Simulation summary

tetragonal HfIr5Al4 [P4/mmm]
functional: OFR2
density of states within about 0.2 eV of the Fermi energy: 0.204 states/eV per atom

orthorhombic Co2InAg3Au4 [Amm2]
functional: WC
remark: not the ground state
density of states within about 0.2 eV of the Fermi energy: 0.918 states/eV per atom
spin polarisation of the electronic states near the Fermi level: -65.22 %
highest spin moment of any atom: 1.824 Bohr magnetons

tetragonal UNi2P2 [I4/mmm]
functional: PBEsol+SOC
density of states within about 0.2 eV of the Fermi energy: 1.346 states/eV per atom
highest spin moment of any atom: 1.174 Bohr magnetons
maximum magnitude of the site-projected orbital moment: 1.367 Bohr magnetons

Mn3Ge [Pm-3m], +3% uniaxial strain along [001]
functional: TM
density of states within about 0.2 eV of the Fermi energy: 1.020 states/eV per atom
average Fermi velocity: 2.067 10⁵ m/s
spin polarisation of the electronic states near the Fermi level: 38.77 %
highest spin moment of any atom: 1.891 Bohr magnetons
expt.: unstrained Mn3Ge (hexagonal, P63/mmc): ordered moment = 2 μB (for Mn, neutron diffraction)

orthorhombic Ti3C2N [Immm], at p = 3 GPa
functional: vdW-DF3-opt2
density of states within about 0.2 eV of the Fermi energy: 0.264 states/eV per atom

rhombohedral Pd3SeS5 [R3], (0001) biaxial strain, ε = +2%
functional: rev-vdW-DF2
density of states within about 0.2 eV of the Fermi energy: 0.355 states/eV per atom
strain-induced change in total energy: 7.302 meV atom⁻¹
avg. in-plane stress (+ = tension): 3.341 GPa

PtZn2Al [P63/mmc]
functional: LAK
density of states within about 0.2 eV of the Fermi energy: 0.212 states/eV per atom

Ru3Ni3Ge2Si2 [Cm]
functional: HSE
density of states within about 0.2 eV of the Fermi energy: 0.386 states/eV per atom

orthorhombic HfWTi2Si4 [Pmm2]
functional: r²SCAN
density of states within about 0.2 eV of the Fermi energy: 0.436 states/eV per atom
VRH shear modulus G: 74.35 GPa
E_VRH: 192.2 GPa
polycrystalline Poisson's ratio ν (Hill average): 0.293
vL (polycrystal): 5.754 km s⁻¹
speed of sound (shear waves, polycrystal): 3.114 km s⁻¹

hexagonal Ti4AuAsC2 [P-6m2], in the unit cell of Ti4AuAsN2
functional: MS1
density of states within about 0.2 eV of the Fermi energy: 0.661 states/eV per atom

HfNbCoGe2 [C2/m]
functional: GGA-PBEsol
density of states within about 0.2 eV of the Fermi energy: 0.548 states/eV per atom

cubic Sr2FeCrSe6 [Fm-3m]
functional: r²SCAN
density of states within about 0.2 eV of the Fermi energy: 0.608 states/eV per atom
spin polarisation of the electronic states near the Fermi level: 33.43 %
highest spin moment of any atom: 3.441 Bohr magnetons

trigonal Ru3AgCu2 [P3m1]
functional: LDA
density of states within about 0.2 eV of the Fermi energy: 1.063 states/eV per atom

Cr3W2 [C2/m]
functional: GGA-PBEsol
density of states within about 0.2 eV of the Fermi energy: 0.662 states/eV per atom
VRH shear modulus G: 132.5 GPa
E_VRH: 345.2 GPa
polycrystalline Poisson's ratio ν (Hill average): 0.302
vL (polycrystal): 5.940 km s⁻¹
speed of sound (shear waves, polycrystal): 3.161 km s⁻¹

tetragonal NbMoGa6 [P4/mmm], in the unit cell of NbMoAl6
functional: GGA-PBEsol
density of states within about 0.2 eV of the Fermi energy: 0.367 states/eV per atom
spin polarisation of the electronic states near the Fermi level: 39.68 %
VRH shear modulus G: 70.84 GPa
E_VRH: 181.0 GPa
single-crystal elastic constant C11: 192.7 GPa
single-crystal elastic constant C12: 134.5 GPa

Hf3ZrBi2As2 [P3m1]
functional: HSE
density of states within about 0.2 eV of the Fermi energy: 0.197 states/eV per atom

tetragonal Ti2TaMoNi2 [P4mm]
functional: HSE12s
density of states within about 0.2 eV of the Fermi energy: 0.777 states/eV per atom

tetragonal Na2NiH4 [I4/mmm]
functional: GGA-PBEsol
density of states within about 0.2 eV of the Fermi energy: 0.142 states/eV per atom
single-crystal elastic constant C13: 20.78 GPa
single-crystal elastic constant C33: 42.08 GPa
single-crystal elastic constant C44: 24.19 GPa

CoNiCl6 [P-31m], +3% uniaxial strain along [0001]
functional: rev-vdW-DF2+SOC
remark: doubtful: the average over energy may be far from the value at the Fermi level itself, and can even change the other way
density of states within about 0.2 eV of the Fermi energy: 0.503 states/eV per atom

tetragonal Ni4SnSb [P4mm], +4.5% shear, axes [001] and [110]
functional: LDA
density of states within about 0.2 eV of the Fermi energy: 0.701 states/eV per atom

cubic SrPt4Sn [F-43m]
functional: GGA-PBEsol
density of states within about 0.2 eV of the Fermi energy: 0.581 states/eV per atom
VRH shear modulus G: 24.65 GPa
E_VRH: 70.29 GPa
single-crystal elastic constant C11: 214.8 GPa
single-crystal elastic constant C12: 129.1 GPa
single-crystal elastic constant C44: 16.73 GPa

tetragonal CaAg6Ge2 [P4/mmm]
functional: r²SCAN
density of states within about 0.2 eV of the Fermi energy: 0.249 states/eV per atom

cubic Ni3Sn [Fm-3m]
functional: r²SCAN
density of states within about 0.2 eV of the Fermi energy: 0.666 states/eV per atom
average Fermi velocity: 4.903 10⁵ m/s

orthorhombic TiTaCo5Pt [Pmm2]
functional: BLYP
density of states within about 0.2 eV of the Fermi energy: 1.095 states/eV per atom

tetragonal Ta4NbC4 [I4/m]
functional: AM05
density of states within about 0.2 eV of the Fermi energy: 0.358 states/eV per atom

hexagonal vanadium(IV) sulfide [P6_3mc]
functional: TPSS
density of states within about 0.2 eV of the Fermi energy: 0.738 states/eV per atom

orthorhombic Ti3Pb [Cmcm]
functional: BEEF-vdW
density of states within about 0.2 eV of the Fermi energy: 1.071 states/eV per atom

Sc2Ir3In2 [R3m]
functional: r²SCAN
density of states within about 0.2 eV of the Fermi energy: 0.593 states/eV per atom

orthorhombic Cr3Fe [Cmcm]
functional: GGA-PBEsol
density of states within about 0.2 eV of the Fermi energy: 1.151 states/eV per atom
spin polarisation of the electronic states near the Fermi level: 50.87 %
highest spin moment of any atom: 1.039 Bohr magnetons

orthorhombic Sr2Cr2O5 [Pmmm]
functional: GGA-PBEsol
density of states within about 0.2 eV of the Fermi energy: 0.619 states/eV per atom
spin polarisation of the electronic states near the Fermi level: 86.90 %

tetragonal In3GaAs3P [P4/mmm], (001) plane strained biaxially by +2.4%, remaining dimensions unchanged
functional: PBEsol+D3(BJ)
density of states within about 0.2 eV of the Fermi energy: 0.594 states/eV per atom

tetragonal NbTaGe [P4/nmm]
functional: GGA-PBEsol
density of states within about 0.2 eV of the Fermi energy: 0.513 states/eV per atom